First-principles data

| crystal | space group | case | theory | remark | result |
|---|---|---|---|---|---|
| formation of [Ru(NH3)2(H2O)4]²⁺ from [Ru(NH3)(H2O)5]²⁺ and NH3 in aqueous solution with release of H2O | - | - | PBE0-D3(BJ)/SMD//B3LYP-D4 with no outer waters | the same calculation in ωB97M-V/SMD missed its lab check; the method's mean absolute error on like measurements is 8.8 log units | log K for binding at 25 °C 10.0 |
| interstitial H2O (molecular or as 2 OH) in amorphous InGaZnO4 quenched at 270 K/ps | - | at a site beside a void where it rests at charge 0 as two hydroxyls, with O bonded to Ga at 1.97 Å, In at 2.31 Å, In at 2.33 Å, and O bonded to Ga at 1.94 Å, In at 2.22 Å, Fermi level at the conduction band minimum, against water vapour | HSE06 (relaxed in HSE06) | a learned potential made the glass; not checked against measurements, and a related check on crystals missed; without dispersion; one site in one model | E_f (q = 0) -0.99 eV |
| an isolated pair of neutral Sr and Cs atoms | - | lowest electronic state found, head-on collision, by centre-of-mass energy | scalar-relativistic PBE0 | not checked against measurements | distance of closest approach r0 at E = 1000 eV 0.705 angstrom; distance of closest approach r0 at E = 3000 eV 0.4978 angstrom |
| oxidation of the Si–Sn bond in the SiGeSn cluster model SiF3-SnH3 by HO2⁻ in water | - | microsolvated by 3 additional H2O, c(etchant) = 1 mol/L, oxidation in multiple steps | ωB97M-V/SMD//B3LYP-D4 | this method missed its lab check; in ωB97M-V/SMD it lies below a neighboring minimum, so is no barrier from that side | ΔG‡ of TS4 (H transfer) measured from the separated reactants at 25 °C -52.9 kJ/mol |
| a-Ga-Zn-O (cation ratio Ga:Zn = 1:1) | - | O atom (bonded to 2 Ga and 1 Zn; 3.44 Å from the defect) at an O vacancy (charge 0; the missing O was bonded to 1 Ga and 2 Zn; nearest metals Ga at 1.4 Å, Zn at 1.6 Å, Zn at 2.2 Å, Ga at 3.1 Å and Ga at 3.5 Å) | r2SCAN | not checked against measurements; a learned potential made the glass; with the core hole its sign may differ | O 1s binding energy shift in the initial-state approximation, relative to the O mean in the pristine film -0.49 eV; O 1s BE shift (initial state only, same atom, defective minus pristine) -0.11 eV |
| formation of the GeCl3⁺/OH⁻ ion pair in electron collisions with free GeCl3(OH) molecules | - | - | PBE0-D3(BJ)//ωB97X-D3(BJ) | not checked against measurements | thermochemical threshold at 0 K 10.92 eV |
| decomposition of chemisorbed or physisorbed CH3CH(CH3)NCH to surface-bound CH3C(CH3)NCH and H on Ni/Si-terminated NiSi(111) | - | - | rev-vdW-DF2 | - | length of the breaking C-H bond in the transition state 1.67 angstrom; transition-state imaginary-mode wavenumber with immobile slab atoms, sign dropped 709 cm^-1; net QTAIM charge on the adsorbate in the transition state -1.97 e; zero-point energy correction to the forward activation energy -0.16 eV |
| GaMe adsorbed on α-cristobalite SiO2(101) with 4.9 single silanols per nm² | - | molecular adsorbate, areal density 0.61 nm⁻² | HSE06-D3//r²SCAN+rVV10 | the same calculation in r2SCAN+rVV10 missed its lab check; at best metastable, as a reacted form is lower in r2SCAN+rVV10 | binding energy to the surface (negative if bound) -0.76 eV |
| ThCr2Si2-type Co2SrSi2 | - | relaxed using the r2SCAN functional | LAK + Boltzmann transport with a constant mean free path | the same calculation in r2SCAN missed its lab check; the mean Hall coefficient's sign depends on the scattering that is assumed | Hall carrier concentration nH at 295 K (from the magnitude of the mean RH) 7.48 ×10²² cm⁻³; Hall mobility at 295 K divided by the mean free path in nm 0.389 cm2/V·s |
| a Si dangling bond (backed by three N) near the interface of SiO2 on Si3N4 (model 2) | - | 2.3 Å into the amorphous Si3N4 from interface 1 | HSE06 | one site in one model; this method missed its lab check | trap energy ET − EV for the +1/0 transition, with respect to the a-Si3N4 valence band 1.39 eV; trap energy ET − EV for the 0/-1 transition, with respect to the a-Si3N4 valence band 2.69 eV |
| the gas-phase dissociative electron attachment e⁻ + SiH2(PH3) → SiH(PH3) + H⁻ | - | - | r²SCAN-D4//ωB97X-D3(BJ) | not checked against measurements | thermochemical threshold at 0 K 2.37 eV |
| a-In-Zn-O (cation ratio In:Zn = 5:1) | - | O atom (bonded to 3 In and 1 Zn; 2.26 Å from the defect) at interstitial H (charge -1; as a hydroxyl; nearest metals In at 2.4 Å, In at 2.7 Å, In at 2.7 Å, In at 2.7 Å and In at 2.8 Å) | HSE06 on r²SCAN geometries | such values missed their lab check; a learned potential made the glass; it may ionize in a larger cell; metals trap two of the electrons, and in HSE06 such forms are almost never as stable as charge +1; the sign means little, as η is near 1 | C_Q (e²qQ/h) of ¹⁷O 2.12 MHz |
| titanium monosilicide | Pnma | randomly placed Si atoms on Ti sites, 6.2 defects per 100 lattice sites, i.e. 12% of the Ti sublattice | r²SCAN on PBEsol geometries | many defects may have changed form on relaxing | approximate Ti share of the projected DOS at the Fermi level 88 %; approximate Si share of the projected DOS at the Fermi level 12 % |
| silicon | - | substitutional iridium impurity, charge state +1, free-carrier scattering neglected, defect concentration 1 × 10²⁰ cm⁻³ | HSE06 (partly with r²SCAN force constants) + T-matrix and Boltzmann transport | the same calculation in r2SCAN missed its lab check on dopants that give free carriers; from a small supercell, whose images affect the defect strongly | lattice thermal conductivity κL at 300 K for a boundary mean free path of 20 nm 13.4 W/m-K; lattice thermal conductivity κL at 300 K for a boundary mean free path of 100 nm 25.1 W/m-K; lattice thermal conductivity κL at 300 K for a boundary mean free path of 1000 nm 35.6 W/m-K |
| gas-phase reaction Pt(MeCp)Me3 + NH3 → PtMe3(NH2) + MeCpH | - | - | PBE0-D3(BJ) | - | absolute value of the TS imaginary frequency 167 cm^-1; N-H distance of the breaking bond at the TS 1.756 angstrom; Pt-C distance of the breaking bond at the TS 3.186 angstrom; forming C-H bond length in the transition state 1.154 angstrom; forming Pt-N bond length in the transition state 2.079 angstrom |
| gaseous BCl(NH3)⁺ | - | doublet, cation of: amminechloroboron | ωB97X-D3(BJ) | - | ZPE correction 1.183 eV; lowest harmonic vibrational frequency 39 cm^-1; ω_max (harmonic) 3472 cm^-1 |
| Cu with native oxide, represented by Cu2O(100) bearing 5.6 bridging OH/nm², compared to SiOCH-like methylated a-SiO2 bearing 2.8 Si-CH3/nm² and 1.4 OH/nm² | - | initial uptake of bis(ethylcyclopentadienyl)ruthenium with no inhibitor, p_precursor = 10 Pa | transition-state theory on r²SCAN+rVV10 (no better than guessing on published processes) | this method missed its lab check on sticking probabilities; first steps on ideal surfaces, not a film's selectivity; one patch of a glass that a learned potential made; the slab may have a lower form; this approach missed its lab check on selectivity; uptake on SiOCH may be too high; uptake on oxidised Cu may be too high | log₁₀ of the uptake-rate ratio of oxidized Cu to SiOCH at 250 °C 9.8; log₁₀ of the uptake-rate ratio of oxidized Cu to SiOCH at 350 °C 7.6 |
| a-In-Ga-O (cation ratio In:Ga = 3:1) | - | O atom (bonded to 3 In; 2.40 Å from the defect) at interstitial H (charge -1; as a hydroxyl; nearest metals In at 2.6 Å, Ga at 2.6 Å, In at 2.8 Å, In at 2.8 Å and In at 3.1 Å) | LAK on r²SCAN geometries | such values missed their lab check; a learned potential made the glass; it may ionize in a larger cell; metals trap two of the electrons, and in HSE06 such forms are almost never as stable as charge +1; includes a lasting rearrangement of the glass | C_Q (e²qQ/h) of ¹⁷O 4.04 MHz |
| gas-phase dissociative ionization e⁻ + AlCl(OEt) → AlCl + OEt⁺ (rearranged) + 2 e⁻ | - | - | B2GP-PLYP-D3(BJ)//ωB97X-D3(BJ) | not checked against measurements | thermochemical threshold at 0 K 9.16 eV |
| reaction Ru(acac)2(CO)2* → Ru(CH3C(O)CHC(CH2)O)(acac)(CO)2* + H* on Ru(0001) | - | acac: acetylacetonate | RPBE//rev-vdW-DF2 | the reactant is unbound in this method, so this means little | activation energy from the adsorbed reactant 0.06 eV |
| LiLaGe2 | Pnma | r2SCAN structure, axes b < a < c | r²SCAN + Boltzmann transport with a constant mean free path | this method missed its lab check; the bands' parts of the mean Hall coefficient nearly cancel, so unequal scattering could change even its sign; so anisotropic that a polycrystal's value can lie far from the mean | Hall carrier concentration nH at 295 K (from the magnitude of the mean RH) 4.43 ×10²² cm⁻³; Hall mobility at 295 K divided by the mean free path in nm 0.305 cm2/V·s |
| a-In-Zn-O (cation ratio In:Zn = 1:2) | - | O atom (bonded to 2 In and 2 Zn; 2.97 Å from the defect) at interstitial H (charge -1; as H on metal; nearest metals Zn at 1.6 Å, In at 2.3 Å, In at 2.5 Å, Zn at 2.8 Å and In at 3.1 Å) | HSE06 on r²SCAN geometries | such values missed their lab check; a learned potential made the glass; the structure isn't a minimum in HSE06; usually not the lowest form at this charge; includes a lasting rearrangement of the glass | C_Q (e²qQ/h) of ¹⁷O 3.35 MHz |
| the reaction Al(Me-amd)(C2H5)2* → Al(Me-amd)(C2H5)* + C2H5* on Al/Sc-terminated Al3Sc(111) | - | Me-amd: N,N'-dimethylacetamidinate | rev-vdW-DF2 | - | length of the breaking Al-C bond in the transition state 2.66 angstrom; transition-state imaginary-mode wavenumber with immobile slab atoms, sign dropped 102 cm^-1; net QTAIM charge on the adsorbate in the transition state -1.33 e; zero-point energy correction to the forward activation energy -0.02 eV |
| elementary step SiHF* + * → SiF* + H* on Rh(211) | - | - | RPBE//rev-vdW-DF2 | - | activation energy from the adsorbed reactant 0.16 eV |
| adsorbate-free GaN(10-10) | - | ordered monolayer of the thiol C12H26S (R-SH → RS* + H*, R = dodecyl, H* on a surface anion), Γ = 4.06 molecules nm⁻², 2/cell | BEEF-vdW on rev-vdW-DF2 geometries | this kind of calculation missed its lab check; such changes were mostly too negative | work function change upon coating (vacuum level shift, no band bending) -0.75 eV |
| the aqueous reaction HOCl + Si(OH)3(SiH3) → HCl + Si(OH)3(OSiH3) | - | undissociated molecules at 1 mol/L in pure water, no explicit solvent | ωB97M-V/SMD//B3LYP-D4 | checked against only a few measurements | G(products) − G(reactants) at 25 °C -462.1 kJ/mol; reaction energy (electronic, no ZPE or thermal corrections) -468.1 kJ/mol |
| Cl at the asymmetric 52.2° grain boundary (3 -4 0)/(2 -11 10) (Σ75) in bcc Mo | - | lowest arrangement found, 5.37 solute atoms per nm² | r2SCAN | the solute changed the boundary's structure; a lower structure may exist | minimum Cl-Mo distance 2.38 angstrom; average net Bader charge per Cl solute atom -0.65 e; mean Voronoi volume of the chlorine solutes 21.9 Å³ |
| V:Hf0.5Zr0.5O2, tetragonal P42/nmc, 12.5% cation-site substitution with 3.12% cation-site vacancies as charge compensation | - | zero stress, one Zr14Hf13V4O64 special quasirandom structure (SQS) | r²SCAN+rVV10 | the tetragonal cell is distorted, and is tetragonal only on average | effective coordination number around O 2.8; mean bond distance of O to its bonded neighbours 2.040 angstrom |
| adsorbed Mo(CO)6 on Si-terminated Mo3Si(110) | - | - | detailed balance with unit sticking on rev-vdW-DF2 | this method missed its lab check on binding energies | lg(k_des/s⁻¹) at T = 200 °C 13.0; lg(k_des/s⁻¹) at T = 300 °C 13.5; lg(k_des/s⁻¹) at T = 400 °C 13.9 |
| stack of Al-doped HfO2/SiO2 on Si(001) | - | interface 1, the upper (001) face of Si against SiO2 | HISS | one small model of the interface; the same calculation in HSE06 missed its lab check | VBO, Si relative to a-SiO2, Ev(Si) − Ev(a-SiO2) 4.11 eV; conduction-band discontinuity ΔEc, amorphous SiO2 minus Si 3.02 eV |
| free pair of neutral antimony and lanthanum atoms | - | lowest-energy state found, μ > 0 for La(δ+) polarity | scalar-relativistic r²SCAN | - | permanent dipole moment (PDM) at R = 0.35 Å 1.57 D; permanent dipole moment (PDM) at R = 0.4 Å 1.13 D; permanent dipole moment (PDM) at R = 0.45 Å 1.38 D; permanent dipole moment (PDM) at R = 0.5 Å 0.11 D; permanent dipole moment (PDM) at R = 0.6 Å 1.76 D; permanent dipole moment (PDM) at R = 0.7 Å -0.16 D |
| a-Ga-Zn-O (cation ratio Ga:Zn = 1:5) | - | Zn atom (neighbours O at 1.92, 1.98 and 2.02 Å; H at 1.72 Å; nearest metal Ga at 2.96 Å; 1.72 Å from the defect) at an O vacancy holding one H (charge 0; as H on metal; the missing O was bonded to 1 Ga and 3 Zn; nearest metals Ga at 1.7 Å, Zn at 2.0 Å, Zn at 2.0 Å, Zn at 2.2 Å and Zn at 3.1 Å) | HSE06 on r²SCAN geometries | not checked against measurements; a learned potential made the glass; the isotropic part lacks core polarization; this form is never the stable one in HSE06 | ⁶⁷Zn isotropic hyperfine parameter A_iso 9.8 MHz; principal ⁶⁷Zn HFCC (smallest in magnitude) 8.1 MHz; intermediate-magnitude principal value of the ⁶⁷Zn hyperfine tensor 8.9 MHz; ⁶⁷Zn hyperfine tensor eigenvalue of greatest magnitude 12.4 MHz |